Calculated properties

crystal & case & theory & remark & Fermi contact hyperfine constant of ⁷⁵As [MHz] & ⁷⁵As dipolar hyperfine coupling A_dip (A∥ = A_iso + 2A_dip) [MHz] \\
\hline
zinc-blende gallium(III) arsenide & vanadium substitutional on gallium, charge -1, spin 3/2, about C3v symmetry, nucleus: As with 4 Ga at 2.44 to 2.45 Å, 6.08 Å from the atom with the most spin, mean of 3 alike & r2SCAN on HSE06 geometries & the isotropic part lacks core polarization; in a test radical the isotropic part was over 25% off the all-electron value & 14.1 & -0.26 \\